Simulation summary

transition state of oxygen in-diffusion at the Al–Ru-terminated RuAl(110) surface, the most weakly bound atom of an adsorbed layer of 10.5 O atoms/nm² (8 per cell), with the others left on the surface, between its most stable site up to 2.15 Å deep and that 2.15 to 4.3 Å deep; rev-vdW-DF2; O vibrational frequency (lower of two transverse modes, frozen lattice) 377 cm^-1; higher frequency of the two O modes orthogonal to the reaction coordinate in a rigid host 572 cm^-1
one additional O atom incorporated in an amorphous NbN matrix, in one cell, at the highest saddle of the easiest endless path, with nearby atoms Nb 1.97, Nb 2.06, Nb 2.10, Nb 2.35 Å away; DFT-r2SCAN (remark: a learned potential made the glass; no mode is imaginary here, as the unstable one also moves the host); wavenumber of the lowest of three localised oxygen modes in a rigid host 165 cm^-1; frequency of the second-lowest of the three oxygen vibrational modes with the host held fixed 500 cm^-1; frequency of the highest of three localized O vibrations with the host held fixed 757 cm^-1
transition state of O penetration into the stepped Ir(211) surface, the most weakly bound atom of an adsorbed layer of 15.1 O atoms/nm² (11 per cell), with the others left on the surface, between its most stable site on the surface and that up to 2.15 Å deep; rev-vdW-DF2; O vibrational frequency (lower of two transverse modes, frozen lattice) 447 cm^-1; higher frequency of the two O modes orthogonal to the reaction coordinate in a rigid host 560 cm^-1
Co/Si-terminated CoSi2(110) with O in a subsurface interstitial position, the most weakly bound atom of an adsorbed layer of 9.9 O atoms/nm² (8 per cell), with the others left on the surface, most stable site 2.15 to 4.3 Å deep; rev-vdW-DF2; wavenumber ν̃ of the lowest of three localised oxygen vibrations in a static lattice 217 cm^-1; vibrational wavenumber of O in the frozen host (intermediate mode of three) 619 cm^-1; frequency ν of the stiffest of the three localized O modes with the host held fixed 691 cm^-1
atomic O on the TiN(100) surface, the most weakly bound atom of an adsorbed layer of 9.8 O atoms/nm² (7 per cell), with the others left on the surface, most stable site; rev-vdW-DF2 (remark: metastable, as a structure with a displaced host atom lies over 1 eV lower); wavenumber ν̃ of the lowest of three localised oxygen vibrations in a static lattice 159 cm^-1; vibrational wavenumber of O in the frozen host (intermediate mode of three) 177 cm^-1; frequency ν of the stiffest of the three localized O modes with the host held fixed 893 cm^-1